First-principles data

According to r²SCAN, one extra Na atom in TiC [Fm-3m] (on a C site, having kicked out the C atom) has a Bader charge of Na of 0.70 e, a magnetic moment of Na of 0 μB, a relaxation volume of 18.1 Å³, a shortest Na-C distance of 2.29 Å and a shortest Na-Ti distance of 2.31 Å.